Relaxed structures from a DFT study of interstitial N at the C core of the basal 30° Shockley partial in SiC (P63mc)

They can include metastable forms and reference structures, such as a clean host or a free molecule. Learned potentials proposed many of the starting structures, and made any amorphous part.

The defect in the dipole's cell (C448NSi448, charge -3), relaxed in r2SCAN:
897
Lattice="19.1785 -20.1684 -0.681 18.2296 20.1684 0.7312 0 0 12.3107" pbc="T T T"
C 15.398 -0.334 0.048
C 19.062 -2.836 0.149
Si 20.821 -2.201 0.127
Si 11.786 0.25 0.076
C 17.261 -17.957 0.199
Si 20.832 -17.336 0.204
C 20.902 -5.355 0.24
Si 19.107 -4.729 0.224
C 24.436 -2.802 0.183
Si 15.484 -2.22 0.173
Si 26.209 -2.139 0.197
C 15.547 -15.435 0.289
C 20.881 -15.442 0.256
Si 19.112 -14.81 0.265
C 19.138 -12.914 0.294
C 24.498 -12.927 0.32
Si 15.583 -12.286 0.326
Si 20.925 -12.292 0.295
C 15.593 -10.405 0.325
C 20.933 -10.4 0.305
Si 17.368 -9.771 0.303
Si 22.715 -9.767 0.326
C 17.364 -7.88 0.283
C 22.709 -7.863 0.319
Si 15.581 -7.256 0.296
Si 20.92 -7.246 0.284
C 15.566 -5.377 0.264
Si 13.777 -4.747 0.303
Si 24.475 -4.699 0.278
C 13.743 -2.864 0.251
C 13.804 -12.904 0.366
C 10.258 -10.39 0.43
C 26.288 -10.407 0.388
Si 12.036 -9.767 0.377
C 12.035 -7.892 0.356
Si 10.254 -7.269 0.418
Si 26.286 -7.217 0.394
C 10.253 -5.409 0.426
C 26.283 -5.302 0.36
Si 10.238 -2.257 0.443
C 10.222 -0.477 0.391
Si 28.072 -9.776 0.454
C 28.068 -7.859 0.48
Si 8.484 -4.767 0.514
Si 29.895 -4.703 0.546
C 31.672 -5.353 0.6
C 8.478 -2.905 0.576
C 29.938 -2.804 0.606
C 3.215 -2.843 0.677
Si 5.006 -2.216 0.666
Si 31.751 -2.194 0.694
Si 8.655 0.239 0.732
C 5.063 -0.325 0.762
C 31.875 -0.299 0.841
Si 3.322 0.309 0.787
Si 35.413 0.32 0.847
Si 30.14 0.343 0.913
C 3.416 2.203 0.884
C 8.817 2.134 1.016
C 30.199 2.242 1.028
Si 7.043 2.783 0.955
Si 33.735 2.845 0.966
C 7.08 4.689 1.007
Si 5.302 5.333 0.973
Si 7.113 7.85 1.046
Si 28.479 2.973 1.144
Si 10.695 5.279 1.125
Si 32.015 5.376 1.072
C 10.691 7.207 1.127
C 28.489 4.828 1.165
Si 26.709 5.424 1.242
C 26.708 7.299 1.234
Si 12.472 7.843 1.206
Si 28.487 7.911 1.175
C 12.465 9.75 1.218
Si 24.929 10.408 1.232
C 24.93 12.284 1.23
C 25.002 2.252 1.315
Si 12.522 2.771 1.338
C 12.502 4.682 1.253
C 23.185 4.753 1.322
Si 16.075 5.343 1.321
Si 21.405 5.373 1.341
C 16.055 7.244 1.282
C 21.386 7.265 1.31
Si 17.827 7.873 1.304
Si 23.155 7.901 1.286
C 17.819 9.764 1.295
C 23.151 9.778 1.27
Si 14.248 10.384 1.264
Si 19.598 10.4 1.296
C 14.253 12.288 1.285
C 19.603 12.292 1.306
Si 12.472 12.918 1.251
Si 17.829 12.914 1.314
Si 23.163 12.917 1.277
C 17.85 14.803 1.347
C 23.175 14.795 1.311
Si 16.081 15.436 1.345
Si 21.415 15.436 1.347
Si 25.076 0.352 1.436
C 14.356 2.187 1.41
C 19.715 2.215 1.422
Si 17.92 2.833 1.418
Si 23.226 2.866 1.37
C 17.87 4.725 1.353
C 16.125 17.332 1.407
Si 17.918 17.963 1.427
C 23.349 -0.298 1.523
Si 19.81 0.319 1.523
C 17.986 19.858 1.509
C 12.76 -0.361 1.65
C 18.07 -0.322 1.555
Si 14.486 0.285 1.58
C 19.922 -17.96 1.729
Si 18.163 -17.33 1.745
C 16.403 -2.847 1.714
C 21.737 -2.824 1.689
Si 18.151 -2.21 1.673
Si 23.504 -2.183 1.686
C 18.21 -15.44 1.798
Si 16.444 -14.805 1.827
Si 21.791 -14.818 1.805
C 21.815 -12.916 1.833
Si 18.251 -12.29 1.837
C 18.26 -10.403 1.841
Si 20.039 -9.769 1.84
C 14.701 -7.888 1.845
C 20.033 -7.874 1.824
Si 18.248 -7.252 1.815
C 18.231 -5.367 1.775
C 23.586 -5.337 1.819
Si 16.44 -4.737 1.785
Si 21.785 -4.72 1.773
C 27.208 -2.723 1.817
Si 12.841 -2.238 1.798
C 16.469 -12.914 1.857
Si 12.922 -12.271 1.916
Si 23.607 -12.3 1.856
C 12.928 -10.398 1.907
C 23.61 -10.399 1.873
Si 14.704 -9.77 1.867
Si 25.395 -9.767 1.918
C 25.39 -7.851 1.922
Si 12.919 -7.264 1.883
Si 23.6 -7.234 1.862
C 12.912 -5.397 1.864
Si 27.192 -4.658 1.905
Si 9.366 -9.763 1.979
C 9.365 -7.894 1.967
Si 7.593 -7.264 2.031
Si 28.966 -7.23 2.036
Si 11.131 -4.769 1.956
C 11.11 -2.906 1.971
C 7.597 -5.4 2.059
C 28.976 -5.321 2.054
Si 5.842 -4.742 2.12
Si 29.05 -2.162 2.146
Si 32.581 -4.726 2.164
C 5.861 -2.859 2.186
C 32.627 -2.827 2.232
Si 2.35 -2.207 2.229
Si 7.652 -2.239 2.152
Si 34.427 -2.203 2.273
C 7.715 -0.354 2.263
C 2.411 -0.313 2.308
Si 0.664 0.317 2.327
Si 5.985 0.286 2.318
Si 27.635 0.551 2.349
C 34.51 -0.307 2.373
Si 32.757 0.328 2.407
Si 4.338 2.818 2.444
C 29.272 -0.295 2.457
C 6.103 2.182 2.463
C 32.839 2.218 2.5
C 4.386 4.716 2.497
Si 9.777 2.706 2.624
Si 31.089 2.862 2.569
C 9.792 4.642 2.633
C 31.122 4.75 2.617
Si 8.002 5.296 2.569
C 8.007 7.218 2.591
C 27.62 2.369 2.707
Si 29.368 5.421 2.696
C 29.376 7.296 2.706
Si 9.794 7.837 2.657
C 9.787 9.751 2.683
Si 11.569 10.385 2.748
Si 25.852 2.92 2.825
C 25.828 4.792 2.799
Si 13.392 5.318 2.795
Si 24.054 5.4 2.845
C 13.377 7.228 2.76
C 18.723 7.255 2.849
C 24.044 7.283 2.823
Si 15.153 7.86 2.81
Si 20.494 7.885 2.847
Si 25.818 7.91 2.78
C 15.145 9.757 2.808
C 20.487 9.771 2.833
C 25.816 9.78 2.763
Si 16.926 10.392 2.831
Si 22.265 10.408 2.814
C 11.57 12.297 2.775
C 16.931 12.289 2.847
C 22.269 12.292 2.819
Si 15.153 12.912 2.835
Si 20.499 12.918 2.846
C 11.619 2.136 2.872
C 22.363 2.23 2.927
Si 15.243 2.817 2.937
Si 20.58 2.847 2.947
C 15.197 4.713 2.861
C 20.531 4.736 2.891
Si 18.745 5.359 2.886
C 15.176 14.805 2.867
C 20.516 14.802 2.88
Si 18.751 15.436 2.896
C 26.057 -0.248 2.99
Si 22.451 0.335 3.041
C 17.054 2.207 2.966
C 18.79 17.329 2.955
C 15.449 -0.334 3.112
C 20.71 -0.312 3.083
Si 17.17 0.309 3.077
C 19.061 -2.836 3.227
Si 15.5 -2.22 3.246
Si 20.818 -2.2 3.206
Si 11.807 0.23 3.183
C 17.261 -17.957 3.274
Si 20.832 -17.335 3.282
C 20.881 -15.442 3.334
Si 19.111 -14.811 3.342
C 15.572 -5.38 3.341
C 20.902 -5.356 3.318
Si 19.107 -4.729 3.302
C 13.768 -2.871 3.321
C 24.452 -2.789 3.26
Si 26.237 -2.119 3.281
C 15.548 -15.435 3.366
C 13.805 -12.905 3.443
C 19.138 -12.914 3.372
C 24.498 -12.927 3.397
Si 15.584 -12.287 3.403
Si 20.925 -12.293 3.373
C 15.594 -10.406 3.401
C 20.932 -10.4 3.382
Si 17.369 -9.772 3.38
Si 22.715 -9.767 3.404
C 12.036 -7.895 3.433
C 17.366 -7.882 3.36
C 22.708 -7.865 3.397
Si 15.584 -7.258 3.374
Si 20.92 -7.246 3.362
C 26.285 -5.302 3.436
Si 13.785 -4.751 3.381
Si 24.481 -4.693 3.355
C 10.257 -10.39 3.508
C 26.288 -10.408 3.466
Si 12.037 -9.768 3.454
Si 28.072 -9.776 3.532
Si 10.255 -7.272 3.496
Si 26.287 -7.217 3.471
C 10.254 -5.416 3.507
C 28.068 -7.859 3.557
Si 8.485 -4.774 3.598
Si 29.894 -4.704 3.629
Si 10.26 -2.333 3.588
C 31.671 -5.353 3.679
C 8.48 -2.913 3.664
C 29.934 -2.806 3.696
Si 5.002 -2.216 3.746
C 3.212 -2.844 3.754
Si 31.746 -2.19 3.779
C 5.053 -0.324 3.833
C 31.855 -0.295 3.938
Si 8.591 0.238 3.863
Si 3.319 0.31 3.86
Si 35.416 0.32 3.921
C 10.249 -0.51 3.966
Si 30.099 0.351 4.008
C 3.414 2.203 3.962
Si 7.04 2.784 4.04
Si 33.736 2.846 4.043
C 8.812 2.129 4.097
C 30.202 2.239 4.112
C 7.08 4.689 4.086
Si 5.303 5.333 4.052
Si 32.016 5.376 4.149
Si 7.114 7.849 4.125
Si 28.473 2.93 4.231
C 28.485 4.803 4.247
Si 10.698 5.279 4.204
C 10.692 7.207 4.204
C 12.507 4.683 4.324
Si 26.711 5.418 4.32
C 26.709 7.295 4.312
Si 12.472 7.843 4.284
Si 28.486 7.912 4.253
C 12.465 9.75 4.295
C 23.151 9.778 4.347
Si 14.248 10.384 4.341
Si 24.929 10.409 4.311
C 24.931 12.286 4.31
Si 12.472 12.918 4.329
C 25.001 2.261 4.39
Si 12.537 2.775 4.41
Si 23.226 2.867 4.445
C 17.87 4.726 4.432
C 23.184 4.754 4.399
Si 16.075 5.343 4.4
Si 21.405 5.374 4.418
C 16.054 7.244 4.36
C 21.385 7.265 4.388
Si 17.827 7.873 4.382
Si 23.154 7.901 4.363
C 17.819 9.764 4.372
Si 19.598 10.4 4.374
C 14.253 12.288 4.363
C 19.603 12.292 4.384
Si 17.829 12.914 4.391
Si 23.163 12.917 4.355
C 17.85 14.803 4.424
C 23.174 14.793 4.388
Si 16.081 15.436 4.422
Si 21.414 15.435 4.425
Si 25.115 0.369 4.497
C 14.374 2.192 4.478
C 19.716 2.216 4.501
Si 17.922 2.833 4.497
C 16.126 17.331 4.483
Si 17.919 17.963 4.503
C 18.071 -0.321 4.641
C 23.368 -0.289 4.584
Si 14.544 0.291 4.626
Si 19.81 0.319 4.606
C 17.989 19.858 4.582
C 12.869 -0.354 4.676
C 19.92 -17.959 4.806
Si 18.162 -17.33 4.823
Si 21.786 -4.718 4.849
C 16.406 -2.848 4.795
C 21.74 -2.821 4.765
Si 18.153 -2.21 4.753
Si 23.507 -2.175 4.759
C 18.209 -15.44 4.876
Si 16.443 -14.805 4.905
Si 21.79 -14.817 4.883
C 16.468 -12.914 4.935
C 21.815 -12.915 4.911
Si 18.25 -12.29 4.915
Si 23.608 -12.301 4.935
C 18.26 -10.404 4.918
Si 14.706 -9.773 4.945
Si 20.039 -9.769 4.918
C 14.707 -7.895 4.923
C 20.034 -7.874 4.902
Si 18.249 -7.253 4.892
Si 23.6 -7.234 4.938
C 12.929 -5.416 4.94
C 18.232 -5.367 4.853
C 23.587 -5.337 4.893
Si 16.442 -4.737 4.863
C 27.199 -2.733 4.898
Si 12.86 -2.248 4.863
Si 12.923 -12.271 4.993
C 12.929 -10.399 4.985
C 23.61 -10.399 4.951
Si 25.396 -9.767 4.995
C 9.364 -7.896 5.044
C 25.39 -7.851 5
Si 12.926 -7.273 4.96
Si 11.152 -4.78 5.036
Si 27.19 -4.662 4.984
Si 9.366 -9.764 5.056
Si 7.594 -7.258 5.112
Si 28.966 -7.231 5.114
C 7.599 -5.393 5.144
C 28.974 -5.325 5.132
C 11.166 -2.964 5.056
Si 5.84 -4.742 5.199
Si 32.583 -4.727 5.241
Si 7.632 -2.233 5.236
Si 29.021 -2.15 5.225
C 5.846 -2.865 5.264
C 32.633 -2.83 5.307
Si 2.348 -2.207 5.306
Si 34.431 -2.203 5.349
C 7.634 -0.365 5.353
C 2.406 -0.313 5.384
C 34.519 -0.308 5.447
Si 0.66 0.317 5.403
Si 5.951 0.287 5.41
C 10.265 -0.43 5.534
C 29.16 -0.264 5.518
Si 32.77 0.33 5.476
C 6.096 2.182 5.544
Si 4.337 2.82 5.524
C 32.843 2.22 5.577
Si 31.094 2.864 5.643
C 4.384 4.717 5.575
Si 8.009 5.289 5.648
Si 9.797 2.686 5.701
C 9.799 4.638 5.709
C 31.124 4.751 5.694
C 8.009 7.215 5.669
Si 9.794 7.836 5.735
C 27.591 2.373 5.78
Si 29.37 5.424 5.765
C 13.377 7.228 5.838
C 29.376 7.297 5.78
C 9.788 9.751 5.76
C 25.816 9.779 5.841
Si 11.569 10.385 5.825
C 11.658 2.163 5.947
Si 25.838 2.93 5.9
C 15.195 4.713 5.941
C 25.822 4.798 5.878
Si 13.391 5.317 5.874
Si 24.051 5.403 5.923
C 18.723 7.255 5.927
C 24.042 7.285 5.9
Si 15.153 7.859 5.888
Si 20.494 7.885 5.925
Si 25.817 7.909 5.857
C 15.145 9.756 5.886
C 20.487 9.77 5.911
Si 16.926 10.391 5.909
Si 22.264 10.407 5.892
C 11.57 12.297 5.853
C 16.931 12.289 5.925
C 22.268 12.292 5.896
Si 15.153 12.911 5.912
Si 20.498 12.918 5.924
C 15.177 14.804 5.945
C 25.95 -0.286 6.047
C 17.051 2.206 6.046
C 22.366 2.23 6.006
Si 15.241 2.815 6.015
Si 20.582 2.846 6.026
C 20.532 4.736 5.969
Si 18.746 5.359 5.964
C 20.515 14.802 5.957
Si 18.751 15.436 5.974
C 18.787 17.329 6.032
Si 11.838 0.244 6.131
Si 22.462 0.335 6.112
Si 27.59 0.555 6.143
C 15.436 -0.334 6.2
C 20.718 -0.312 6.162
Si 17.163 0.308 6.163
C 19.062 -2.835 6.307
C 24.435 -2.802 6.339
Si 15.5 -2.221 6.326
Si 20.821 -2.2 6.284
C 17.261 -17.957 6.353
Si 20.829 -17.333 6.359
C 15.547 -15.435 6.444
C 20.879 -15.44 6.411
Si 19.11 -14.809 6.42
C 19.138 -12.913 6.449
C 17.368 -7.883 6.438
Si 20.92 -7.246 6.439
C 15.576 -5.381 6.419
C 20.903 -5.355 6.396
Si 19.108 -4.729 6.38
Si 24.475 -4.699 6.433
C 13.77 -2.873 6.404
Si 26.209 -2.139 6.352
C 13.804 -12.905 6.522
C 24.501 -12.93 6.475
Si 15.583 -12.287 6.482
Si 20.925 -12.292 6.451
C 15.594 -10.407 6.48
C 20.932 -10.399 6.46
C 26.289 -10.408 6.543
Si 12.037 -9.769 6.532
Si 17.37 -9.772 6.458
Si 22.715 -9.767 6.482
C 12.036 -7.896 6.511
C 22.709 -7.864 6.474
Si 15.585 -7.259 6.451
Si 26.286 -7.217 6.55
C 26.283 -5.302 6.515
Si 13.789 -4.755 6.454
C 10.257 -10.391 6.586
Si 28.072 -9.777 6.609
C 28.068 -7.859 6.635
Si 10.252 -7.273 6.571
C 10.253 -5.423 6.575
Si 10.246 -2.044 6.641
Si 8.505 -4.73 6.669
Si 29.895 -4.703 6.701
C 8.496 -2.864 6.735
C 31.672 -5.353 6.756
C 3.206 -2.845 6.832
C 29.938 -2.804 6.761
Si 4.994 -2.215 6.824
Si 31.751 -2.194 6.849
C 5.026 -0.325 6.919
Si 8.799 0.185 6.86
Si 3.303 0.311 6.942
C 31.875 -0.299 6.996
Si 35.414 0.32 7.001
C 3.408 2.206 7.04
Si 30.14 0.343 7.068
Si 7.06 2.755 7.114
Si 33.735 2.845 7.121
Si 5.308 5.327 7.129
C 8.847 2.112 7.172
C 30.199 2.241 7.183
C 7.088 4.676 7.162
Si 32.015 5.376 7.227
Si 7.114 7.848 7.201
Si 28.479 2.973 7.299
C 28.489 4.827 7.32
Si 10.697 5.279 7.279
C 10.691 7.207 7.283
Si 28.487 7.91 7.331
C 12.506 4.689 7.409
Si 26.709 5.424 7.397
C 16.054 7.244 7.438
C 26.708 7.298 7.39
Si 12.472 7.842 7.362
Si 23.155 7.901 7.442
C 12.465 9.75 7.373
C 23.151 9.778 7.426
Si 14.248 10.384 7.419
Si 24.929 10.408 7.388
C 14.253 12.288 7.441
C 24.929 12.284 7.385
Si 12.473 12.918 7.406
Si 23.162 12.917 7.433
C 25.002 2.252 7.471
Si 12.534 2.781 7.486
Si 23.226 2.866 7.526
C 17.869 4.725 7.51
C 23.184 4.753 7.477
Si 16.074 5.343 7.479
Si 21.405 5.373 7.497
C 21.386 7.265 7.466
Si 17.827 7.873 7.46
C 17.819 9.764 7.45
Si 19.598 10.4 7.452
C 19.603 12.292 7.462
Si 17.829 12.914 7.469
C 17.85 14.803 7.502
C 23.171 14.792 7.467
Si 16.081 15.436 7.5
Si 21.413 15.435 7.502
Si 25.076 0.352 7.592
C 14.362 2.186 7.559
C 19.714 2.215 7.579
Si 17.919 2.832 7.576
C 16.125 17.332 7.562
Si 17.918 17.963 7.582
C 12.762 -0.368 7.746
C 18.066 -0.322 7.722
C 23.349 -0.298 7.68
Si 14.488 0.282 7.7
Si 19.808 0.319 7.685
C 17.987 19.858 7.662
C 21.737 -2.824 7.846
Si 18.151 -2.21 7.833
Si 23.503 -2.183 7.842
N 10.046 -0.582 7.816
C 19.919 -17.958 7.884
Si 18.161 -17.329 7.901
C 18.232 -5.367 7.932
Si 16.441 -4.737 7.942
Si 21.785 -4.72 7.929
C 16.403 -2.847 7.877
Si 12.844 -2.256 7.933
C 18.209 -15.439 7.954
Si 16.443 -14.805 7.983
Si 21.789 -14.814 7.96
C 16.468 -12.913 8.013
C 21.815 -12.914 7.988
Si 18.25 -12.29 7.993
Si 23.608 -12.301 8.011
C 18.26 -10.403 7.997
C 23.61 -10.399 8.028
Si 14.705 -9.772 8.022
Si 20.039 -9.769 7.996
C 14.705 -7.892 8
C 20.034 -7.873 7.98
Si 12.924 -7.27 8.035
Si 18.248 -7.252 7.97
Si 23.6 -7.234 8.018
C 12.923 -5.409 8.014
C 23.586 -5.337 7.975
C 27.208 -2.723 7.972
Si 12.923 -12.271 8.071
C 12.929 -10.399 8.063
Si 9.366 -9.763 8.134
Si 25.396 -9.767 8.072
C 9.364 -7.894 8.122
C 25.39 -7.851 8.078
Si 11.143 -4.779 8.08
Si 27.192 -4.658 8.06
C 11.142 -2.95 8.093
Si 7.594 -7.256 8.181
Si 28.966 -7.23 8.192
C 7.598 -5.391 8.205
C 28.976 -5.321 8.209
Si 5.841 -4.736 8.272
Si 32.581 -4.726 8.319
C 5.846 -2.859 8.34
Si 7.628 -2.198 8.294
Si 29.051 -2.162 8.302
C 32.628 -2.827 8.387
Si 2.345 -2.207 8.385
Si 34.428 -2.203 8.428
C 7.609 -0.329 8.424
C 2.4 -0.312 8.467
C 34.511 -0.307 8.528
Si 0.657 0.318 8.483
Si 5.938 0.295 8.476
Si 27.635 0.551 8.504
C 29.272 -0.295 8.613
Si 32.758 0.328 8.562
C 6.09 2.191 8.618
Si 4.334 2.825 8.598
C 32.839 2.218 8.655
Si 31.089 2.862 8.725
C 4.382 4.721 8.652
Si 8.005 5.291 8.722
C 8.008 7.216 8.746
Si 9.786 2.701 8.768
C 9.796 4.641 8.789
C 31.122 4.749 8.772
Si 9.794 7.837 8.812
C 9.787 9.751 8.838
C 27.62 2.369 8.862
Si 29.368 5.421 8.852
C 13.377 7.229 8.917
C 29.376 7.295 8.861
Si 25.818 7.91 8.935
C 25.816 9.779 8.918
Si 11.569 10.385 8.903
C 11.57 12.297 8.93
C 11.632 2.145 9.018
Si 25.853 2.92 8.981
C 15.193 4.71 9.019
C 20.531 4.736 9.047
C 25.828 4.792 8.954
Si 13.39 5.319 8.953
Si 18.745 5.358 9.042
Si 24.055 5.4 9
C 18.723 7.254 9.005
C 24.044 7.283 8.978
Si 15.153 7.86 8.966
Si 20.494 7.885 9.002
C 15.145 9.757 8.964
C 20.487 9.77 8.988
Si 16.925 10.392 8.987
Si 22.264 10.408 8.97
C 16.931 12.289 9.003
C 22.268 12.292 8.974
Si 15.153 12.912 8.99
Si 20.498 12.918 9.002
C 15.176 14.805 9.023
C 20.514 14.801 9.036
C 26.057 -0.248 9.146
C 17.044 2.205 9.124
C 22.362 2.23 9.084
Si 15.235 2.811 9.094
Si 20.579 2.847 9.104
Si 18.75 15.436 9.052
C 18.786 17.329 9.111
C 20.708 -0.313 9.242
Si 17.142 0.307 9.239
Si 22.449 0.335 9.198
C 10.179 -0.548 9.287
C 15.4 -0.333 9.276
Si 11.828 0.243 9.265
C 17.261 -17.957 9.431
Si 20.829 -17.333 9.437
C 19.059 -2.836 9.387
C 24.453 -2.789 9.415
Si 15.488 -2.22 9.405
Si 20.817 -2.2 9.363
Si 26.237 -2.12 9.436
C 15.548 -15.435 9.522
C 20.879 -15.44 9.489
Si 19.11 -14.809 9.498
C 19.137 -12.913 9.527
Si 20.925 -12.292 9.528
C 20.932 -10.399 9.538
Si 17.369 -9.771 9.536
C 17.365 -7.881 9.516
Si 15.582 -7.257 9.528
Si 20.92 -7.246 9.517
C 15.568 -5.378 9.497
C 20.901 -5.356 9.474
Si 13.78 -4.75 9.532
Si 19.106 -4.729 9.459
Si 24.481 -4.693 9.51
C 13.753 -2.865 9.484
C 13.804 -12.904 9.599
C 24.499 -12.928 9.553
Si 15.583 -12.286 9.56
C 15.593 -10.406 9.558
C 26.288 -10.407 9.621
Si 12.036 -9.767 9.609
Si 22.715 -9.767 9.559
C 12.035 -7.893 9.588
C 22.708 -7.865 9.552
Si 10.254 -7.269 9.647
Si 26.287 -7.217 9.626
C 26.285 -5.302 9.591
C 10.257 -10.389 9.664
Si 28.072 -9.776 9.687
C 28.068 -7.859 9.712
C 10.253 -5.41 9.65
Si 8.479 -4.769 9.74
Si 10.257 -2.357 9.656
C 31.671 -5.353 9.834
Si 29.894 -4.704 9.784
C 8.474 -2.909 9.8
C 3.207 -2.844 9.911
C 29.934 -2.806 9.851
Si 4.995 -2.211 9.896
Si 31.746 -2.189 9.934
C 5.022 -0.321 10
Si 8.594 0.223 9.955
Si 3.301 0.313 10.023
C 31.855 -0.295 10.093
Si 35.416 0.32 10.078
C 3.408 2.207 10.117
Si 30.1 0.351 10.164
C 8.827 2.116 10.249
Si 7.044 2.777 10.186
Si 33.735 2.846 10.198
C 7.083 4.686 10.24
Si 5.303 5.332 10.206
C 30.202 2.24 10.267
Si 32.016 5.376 10.305
Si 7.114 7.85 10.279
Si 28.474 2.93 10.386
C 28.485 4.803 10.402
Si 10.695 5.281 10.357
C 10.691 7.208 10.36
Si 12.472 7.843 10.44
Si 28.486 7.913 10.408
C 25.001 2.262 10.545
C 12.502 4.683 10.482
Si 26.712 5.419 10.475
C 16.054 7.243 10.516
C 21.386 7.266 10.543
C 26.709 7.296 10.467
Si 17.827 7.873 10.537
Si 23.155 7.901 10.519
C 12.465 9.751 10.451
C 17.819 9.764 10.528
C 23.151 9.778 10.503
Si 14.248 10.384 10.496
Si 19.598 10.4 10.529
Si 24.929 10.41 10.464
C 14.253 12.288 10.519
C 19.603 12.292 10.54
C 24.931 12.287 10.461
Si 12.472 12.918 10.484
Si 17.829 12.914 10.547
Si 23.163 12.918 10.509
C 23.174 14.794 10.542
C 14.353 2.187 10.639
Si 12.522 2.775 10.567
Si 23.226 2.867 10.6
C 17.868 4.724 10.588
C 23.184 4.754 10.554
Si 16.073 5.341 10.556
Si 21.405 5.374 10.573
C 17.85 14.803 10.58
Si 16.081 15.436 10.578
Si 21.413 15.436 10.579
C 16.126 17.331 10.639
C 23.369 -0.29 10.739
Si 25.115 0.37 10.652
C 19.711 2.215 10.657
Si 17.916 2.831 10.653
Si 17.919 17.963 10.66
C 17.988 19.858 10.741
C 18.054 -0.322 10.797
Si 14.473 0.286 10.797
Si 19.801 0.318 10.761
C 21.741 -2.822 10.92
Si 18.146 -2.21 10.91
Si 23.508 -2.176 10.914
C 12.744 -0.355 10.861
C 19.92 -17.959 10.963
Si 18.161 -17.33 10.979
C 18.209 -15.439 11.032
Si 21.79 -14.816 11.037
Si 18.247 -7.252 11.048
C 18.228 -5.366 11.009
C 23.587 -5.337 11.049
Si 16.437 -4.735 11.019
Si 21.787 -4.718 11.005
C 16.396 -2.845 10.954
Si 12.838 -2.238 11.018
Si 16.443 -14.805 11.061
C 16.468 -12.913 11.091
C 21.815 -12.915 11.066
Si 12.923 -12.27 11.148
Si 18.25 -12.29 11.071
Si 23.607 -12.3 11.089
C 12.928 -10.397 11.141
C 18.26 -10.403 11.074
C 23.61 -10.398 11.105
Si 14.704 -9.77 11.1
Si 20.039 -9.769 11.073
C 14.702 -7.888 11.078
C 20.032 -7.873 11.058
Si 12.921 -7.267 11.114
Si 23.6 -7.234 11.094
C 12.915 -5.401 11.095
Si 27.19 -4.662 11.139
C 27.199 -2.733 11.053
Si 9.367 -9.762 11.212
Si 25.396 -9.766 11.15
C 9.366 -7.891 11.2
C 25.39 -7.85 11.155
Si 11.135 -4.781 11.178
C 11.121 -2.928 11.195
Si 7.593 -7.263 11.263
Si 28.966 -7.231 11.27
C 7.596 -5.398 11.291
C 28.974 -5.325 11.287
Si 5.839 -4.741 11.35
Si 32.583 -4.727 11.396
C 5.854 -2.859 11.414
Si 7.642 -2.236 11.375
Si 29.022 -2.15 11.381
C 32.633 -2.83 11.463
Si 2.348 -2.207 11.464
Si 34.431 -2.203 11.505
C 7.675 -0.356 11.492
C 2.404 -0.312 11.55
Si 5.96 0.288 11.537
C 34.519 -0.308 11.603
Si 0.659 0.317 11.564
Si 32.77 0.33 11.631
C 29.16 -0.264 11.673
C 6.099 2.183 11.694
C 32.843 2.22 11.733
Si 4.336 2.82 11.675
C 4.384 4.717 11.729
Si 31.093 2.864 11.799
C 31.123 4.751 11.849
Si 8.003 5.295 11.8
C 8.007 7.218 11.824
C 27.591 2.373 11.935
Si 9.784 2.702 11.854
C 9.792 4.643 11.864
Si 29.37 5.424 11.921
C 29.376 7.297 11.935
Si 9.794 7.838 11.89
C 9.787 9.751 11.916
C 25.822 4.798 12.034
Si 13.389 5.315 12.03
C 13.376 7.226 11.994
Si 15.152 7.859 12.043
Si 25.818 7.911 12.012
C 15.144 9.756 12.041
C 25.817 9.781 11.995
Si 11.569 10.385 11.981
Si 22.265 10.408 12.047
C 11.569 12.297 12.008
C 11.629 2.155 12.104
Si 25.838 2.93 12.055
C 15.192 4.709 12.096
C 20.532 4.736 12.123
Si 18.746 5.359 12.119
Si 24.051 5.403 12.078
C 18.724 7.255 12.082
C 24.043 7.286 12.056
Si 20.494 7.886 12.08
C 20.488 9.771 12.066
Si 16.925 10.391 12.065
C 16.931 12.289 12.08
C 22.269 12.293 12.052
Si 15.153 12.911 12.068
Si 20.499 12.918 12.079
C 15.177 14.804 12.1
C 20.515 14.802 12.113
Si 18.751 15.437 12.13
C 25.951 -0.286 12.202
C 17.042 2.204 12.202
C 22.366 2.23 12.16
Si 15.232 2.812 12.174
Si 20.581 2.846 12.18
C 18.788 17.33 12.19
C 20.717 -0.312 12.313
Si 17.141 0.306 12.317
Si 22.461 0.335 12.265
Si 27.59 0.555 12.298
